Simulation summary

RPBE//rev-vdW-DF2 gives the reaction MoO* → Mo* + O* on Mo(110) precovered with 7.1 C per nm² (1.12 nm² cell) (remark: the layer has a lower arrangement that the search missed; the surface itself rearranges; the layer rearranges into a higher form than its reference, and a lower one may exist; the search may have missed a lower arrangement of the layer; may include a further rebuilding of the surface; only an estimate, as no saddle converged) a transition-state destabilization relative to the clean surface, both energies referenced to the gas (positive = less stable) of -1.04 eV.

DFT-PBEsol predicts that the band of the Si-O stretch of OH bonded to Si (mixed with the motion of the slab's own bonds; the lower in wavenumber of 2 such; one mode per cell) at the reacting site after the step O-H* + Mo(NtBu)2(NMe2)2 → O-Mo(NtBu)2(NMe2)* + HNMe2 on hydroxylated α-cristobalite SiO2(101) (single silanols, 4.9 OH/nm²) (cell area 1.6 nm²) (remark: such values missed their lab check in r2SCAN+rVV10; the product may have lower forms) has a harmonic vibrational frequency of 887 cm^-1.

a collision-limit estimate on ωB97M-V//PBE0-D3(BJ) predicts that the gas-phase reaction YCp2(SiMe3) → YCp2 + SiMe3 (remark: not checked against measurements) has a log10 of the upper-bound first-order rate constant (s⁻¹) in the high-pressure limit at 200 °C of -9.8, a log10 of the upper-bound first-order rate constant (s⁻¹) in the high-pressure limit at 300 °C of -4.8 and a log10 of the upper-bound first-order rate constant (s⁻¹) in the high-pressure limit at 400 °C of -1.3.

transition-state theory with Eckart tunneling on ωB97M-V//ωB97X-D3(BJ) gives the gas-phase ligand exchange SiHCl3 + Al(N(CH3)2)3 → SiHCl2N(CH3)2 + Al(N(CH3)2)2Cl (remark: not checked against measurements; overstated, as the saddle lies below the reactants) a log10 of the high-pressure-limit rate constant (cm³ molecule⁻¹ s⁻¹) at 100 °C of -13.5, a log10 of the high-pressure-limit rate constant (cm³ molecule⁻¹ s⁻¹) at 200 °C of -13.9, a log10 of the high-pressure-limit rate constant (cm³ molecule⁻¹ s⁻¹) at 300 °C of -14.2 and a log10 of the high-pressure-limit rate constant (cm³ molecule⁻¹ s⁻¹) at 400 °C of -14.4.

CCSD(T)//ωB97X-D3(BJ) predicts that the ionizing collision of an electron with a free WHCl molecule producing WCl + H⁺ + 2e (remark: not checked against measurements) has an Eth (thermochemical, 0 K) of 16.56 eV.

r2SCAN+rVV10 predicts that an unsupported (001) nanosheet comprising 2 cationic layers of orthorhombic Pca21-ZrO2 (polar axis: c, cell area: 27 Å², H2O uptake: 2 per face per cell, face labels: as-cut polarization) (remark: not checked against measurements; the film left that phase as it relaxed, and what it became depends on the search) has a relaxation of the metal-layer spacing d_1,2 compared with the bulk crystal (first layer on the positive side of the polarization) of 6.2 %.

DFT-r2SCAN predicts that an O atom (bonded to 1 In and 3 Zn; 2.56 Å from the defect) at interstitial H (charge +1; as a hydroxyl; nearest metals Zn at 2.4 Å, In at 2.5 Å, Zn at 2.6 Å, In at 2.7 Å and Zn at 2.7 Å) in non-crystalline In-Zn oxide of metal composition In:Zn = 1:1 (remark: not checked against measurements; a learned potential made the glass; includes a lasting rearrangement of the glass; without the cell's charged background, about 0.2 eV higher per unit of positive charge; with the core hole its sign may differ) has an initial-state contribution to the O 1s binding energy shift from the average over O atoms in the defect-free film of 0.01 eV and an initial-state O 1s core-level shift (CLS) from the same atom's binding energy in the pristine structure of 0.08 eV.

ωB97M-V//r2SCAN+rVV10 gives the reaction InCl3(NMe3)* + NMe3(g) → InCl3(NMe3)2* at a top In atom (originally bonded to 5 O) on bare bixbyite In2O3(111) (1.78 nm² cell) (remark: not checked against measurements; a state may be metastable) an energy change on ligand uptake of -0.16 eV.

LC-ωPBE-D3(BJ)/SMD//B3LYP-D4 with no outer waters gives the aqueous equilibrium [VO2(H2O)4]⁺ + H3PO4 ⇌ [VO2(H3PO4)(H2O)3]⁺ + H2O (ligand, in any protonation state: phosphate) (remark: not checked against measurements, and ωB97M-V/SMD's mean absolute error on binding constants is 8.1 log units) a base-10 logarithm of the equilibrium constant at 25 °C of 1.3.

optB88-vdW//rev-vdW-DF2 gives the SiH3Cl/HfSi(210) adsorption system (Si-terminated surface, crystal axes chosen so that b < c < a) (remark: the same calculation in rev-vdW-DF2 missed its lab check on binding energies) a free energy of adsorption with harmonic vibrational contributions at 200 °C and 10 Pa of -0.24 eV, a free energy of adsorption with harmonic vibrational contributions at 300 °C and 10 Pa of 0.01 eV and a free energy of adsorption with harmonic vibrational contributions at 400 °C and 10 Pa of 0.27 eV.

r2SCAN+rVV10 predicts that an unsupported (001) nanosheet comprising 4 cationic layers of orthorhombic Pca21-HfO2 (P along c, adsorption of 1 OH⁻ on the P+ surface and 1 H⁺ on the P− surface per 26 Å²) (remark: not checked against measurements) has a specific surface energy (mean of both faces, relative to the crystal and free H2O at 0 K) of 1.55 J/m^2, a total energy referenced to the bulk monoclinic (P21/c) crystal and isolated H2O molecules at T = 0 K of 678.2 meV per cation and an energy of the parent bulk crystal relative to the bulk monoclinic (P21/c) phase of 44.8 meV per cation.

LAK on r2SCAN geometries gives a Zn atom (bonded to 3 O and 1 H; to 4 O without the defect; 1.94 Å from the defect) at an O vacancy holding one H (charge -1; as H on metal; the missing O was bonded to 2 In and 2 Zn; nearest metals Zn at 1.6 Å, In at 1.9 Å, Zn at 2.3 Å, In at 2.8 Å and Zn at 3.5 Å) in non-crystalline In–Ga–Zn oxide with [In]:[Ga]:[Zn] = 1:1:2 (remark: such values missed their lab check; a learned potential made the glass; metals trap two of the electrons, and in HSE06 such forms are almost never as stable as charge +1) a QCC C_Q for Zn-67 of 33.4 MHz.

ωB97X-D3(BJ) gives gaseous CH2CHO⁻ (singlet, anion of: vinoxy radical) a zero-point vibrational energy of 1.147 eV, a harmonic wavenumber of the lowest-frequency vibration of 491 cm^-1 and a highest harmonic vibrational frequency of 3204 cm^-1.

DFT-HSE06 gives an O atom (bonded to 2 Si at 1.60 to 1.61 Å with an angle of 139°; 5.6 Å into the amorphous SiO2 from the interface) in a stack of amorphous SiO2 on β-Ga2O3(-201) (remark: one small model of the interface) an IAO atomic charge of oxygen in the electronic ground state of -0.93 e.

RPBE gives Zr on Si's site paired with one Si vacancy in zirconium disilicide in Cmcm, no. 63 (remark: the same calculation in r2SCAN missed its lab check on diffusion in compounds) an activation energy for migration along [001] of 1.90 eV and a Q∥c (formation plus migration), stoichiometric crystal at 300 °C of 5.84 eV.

HSE06-D3(BJ)//r2SCAN+rVV10 predicts that the etch step (*Ge)2(*GeH)GeH + H2O(g) → (*Ge)2(*GeH)Ge(OH) + H2(g) (H2O replacing H) on Ge(100)-(2×1), with one H on each dimer atom (1.28 nm² cell) (remark: its k-points omit Γ, so the gap may be too wide) has a calculated E_gap (thin slab, incl. surface states, before reaction) of 1.74 eV, a highest occupied level of the slab relative to the vacuum level before reaction of -5.12 eV, a pre-reaction lowest unoccupied energy level of the slab with respect to vacuum of -3.38 eV, a calculated HOMO–LUMO gap of the thin slab at the transition state, including surface states of 1.73 eV, a calculated E_LUMO − E_HOMO of the reacted thin slab (surface states counted, any gas product removed) of 1.75 eV and a highest occupied energy level of the slab relative to vacuum after the reaction step and removal of any gaseous product of -5.14 eV.

r2SCAN-D4//ωB97X-D3(BJ) gives gaseous AlH(AsH3) (name: (arsine)hydridoaluminium) (remark: not checked against measurements; the neutral has a lower form) a vertical ionization energy of 7.22 eV, an adiabatic ionization energy of 6.83 eV, an electron affinity (vertical) of 0.46 eV and an adiabatic electron affinity (anion optimises to a rearranged structure) of 2.46 eV.

DFT-r2SCAN gives the vacancy left by removing one Al atom from the Al-terminated (111) surface of CsCl-type RuAl (lowest-energy termination, no surface reconstruction) (remark: not checked against measurements; this ideal face wouldn't be stable in equilibrium; uses lower magnetic states in which it wasn't relaxed) a frequency factor from Vineyard theory of 6.8 THz and a magnitude of the imaginary frequency at the transition state of 2.1 THz.

LC-ωPBE-D3(BJ)/SMD//B3LYP-D4 predicts that the aqueous oxidation of the Si-Si bond of SiF3-SiH3 (a cluster model of silicon) by HO2⁻ (3 further explicit waters, etchant at 1 mol/L, multistep oxidation) (remark: this method missed its lab check) has an effective activation Gibbs energy at 25 °C (maximum rise above the lowest preceding minimum, reactants included) of 70.8 kJ mol⁻¹ and a log10 of the Eyring rate constant per bond (s⁻¹) at 25 °C and 1 M etchant of 0.4.

transition-state theory on RPBE//r2SCAN+rVV10 gives the reaction SiH2Cl2(g) → SiHCl2* + H* (dissociative adsorption) at the two atoms of one dimer (bare Si and bare Si) on clean Si(001)-2×1, calculated in a cell of four dimers (1.18 nm² surface cell) (remark: r2SCAN+rVV10 missed its lab check on barriers; a barrierless path may exist) a log10 of the gas-surface reaction rate in s⁻¹ per free site at a reactant gas pressure of 1 Torr and 400 °C of -2.9, a log10 of the gas-surface reaction rate in s⁻¹ per free site at a reactant gas pressure of 1 Torr and 600 °C of -1.8, a log10 of the gas-surface reaction rate in s⁻¹ per free site at a reactant gas pressure of 1 Torr and 800 °C of -1.1 and a log10 of the gas-surface reaction rate in s⁻¹ per free site at a reactant gas pressure of 1 Torr and 1000 °C of -0.6.

r2SCAN+rVV10 predicts that wurtzite GaN with Er on 25% of the cation sites (stress-free, one quasi-random Ga36Er12N48 cell) (remark: not checked against measurements) has a kt² of 7.9 %.

RPBE predicts that a 5-atom Ni cluster on TiN(111), with a full layer of O in the places of the next N (unreacted with the surface) (remark: the same calculation in r2SCAN+rVV10 missed its lab check; an idealized termination) has an energy of the heaped or upright form less the flat-lying form of -0.87 eV.

B3LYP-D4/C-PCM predicts that the second transition structure in the reaction where the OH⁻ anion cleaves the Si–N bond of Si(NH2)3–N(SiH3)2 (a molecular model of silicon nitride) in water (3 further explicit waters, etchant at 1 mol/L, associative path; at this point: Si-N breaks) has a r(Si–N_leaving) of 2.456 angstrom and a magnitude of the imaginary frequency ν‡ of 160 cm^-1.

transition-state theory on r2SCAN+rVV10 (no better than guessing on published processes) predicts that the initial uptake of tetrakis(dimethylamido)hafnium after the inhibitor aniline (100 Pa; a layer with a one-molecule gap in each cell wherever it stays) on clean W(110) vs. AlN(0001) with 75% of the top-layer Al atoms capped by NH2 and the other 25% by NH3 (partial pressure of the precursor: 10 Pa) (remark: this method missed its lab check on sticking probabilities; first steps on ideal surfaces, not a film's selectivity; this approach missed its lab check on selectivity; uptake on W(110) may be too high) has a log10(R_W(110)/R_AlN) for uptake at 150 °C of 8.2, a log10(R_W(110)/R_AlN) for uptake at 250 °C of 8.2 and a log10(R_W(110)/R_AlN) for uptake at 350 °C of 8.2.

DFT-r2SCAN predicts that a Zn atom (bonded to 4 O; to 5 O without the defect; 3.82 Å from the defect) at an O vacancy holding one H (charge -1; as H on metal; the missing O was bonded to 3 Ga; nearest metals Ga at 1.8 Å, Ga at 2.2 Å, Ga at 2.4 Å, Ga at 2.8 Å and Zn at 3.2 Å) in amorphous In-Ga-Zn oxide (In:Ga:Zn = 1:4:1) (remark: such values missed their lab check; a learned potential made the glass; it may ionize in a larger cell; metals trap two of the electrons, and in HSE06 such forms are almost never as stable as charge +1) has a QCC C_Q for Zn-67 of -9.4 MHz and an EFG asymmetry parameter η of 0.41.

harmonic transition-state theory on rev-vdW-DF2 predicts that the reaction Mo(C6H6)(NH3)* → Mo(C6H6)* + NH3* on Mo/N-terminated β-Mo2N(001) (remark: this method missed its lab check on barriers; close to its periodic image, so may depend on the cell's size) has a log10 of the forward rate constant in s⁻¹ at 200 °C of 5.9, a log10 of the forward rate constant in s⁻¹ at 300 °C of 7.1 and a log10 of the forward rate constant in s⁻¹ at 400 °C of 7.9.

r2SCAN+rVV10 predicts that wurtzite GaN with Zn on 25% of the cation sites and Nb on 12.5% of the cation sites (stress-free, one quasi-random Ga30Zn12Nb6N48 cell) (remark: not checked against measurements) has a kt² of 3.1 %.

LDA on r2SCAN geometries predicts that slip by 1/3[2-1-10] on (0001) in beryllium oxide in P6_3mc, no. 186 (shuffle-type slip plane) (remark: not checked against measurements) has a γus (normal and lateral relaxation) of 2648 mJ/m².

ωB97X-D3(BJ) predicts that gaseous Y(SH)2 (name: bis(sulfanyl)yttrium) has a net Hirshfeld charge on the Y atom of 0.54 e, a Hirshfeld charge of each hydrosulphide ligand of -0.27 e, an integrated spin density on the Y atom (Hirshfeld partitioning) of 0.93 and a Hirshfeld spin population on each sulfanyl ligand of 0.03.

optB88-vdW//rev-vdW-DF2 gives the reaction NH* → H* + N* on Rh(111) precovered with 6.0 NH per nm² (1.01 nm² cell) (remark: not checked against measurements; the layer rearranges into a higher form than its reference, and a lower one may exist) a reaction energy with each species adsorbed separately of 0.15 eV.

HSE06//r2SCAN+rVV10 gives the reaction HBr(g) → Br(surface) + 1/2 H2(g) on initially bare Si0.5Ge0.5(100), with buckled dimers (p(2×2)), after adsorbing 4.9 Br per nm² (1.23 nm² surface cell) (remark: r2SCAN+rVV10 missed its lab check on metals; one random arrangement of the alloy) a cumulative average reaction energy up to this coverage, starting from zero of -1.46 eV.

ωB97M-V//PBE0-D3(BJ) predicts that the gas-phase reaction SeH(nPr) → SeH2 + propene (remark: not checked against measurements) has a ΔH‡_298K for a single step of 275.7 kJ mol⁻¹, a one-step activation free energy at 298 K and 1 bar of 273 kJ mol⁻¹, a one-step activation free energy at 500 K and 1 bar of 271 kJ mol⁻¹ and a one-step activation free energy at 700 K and 1 bar of 268 kJ mol⁻¹.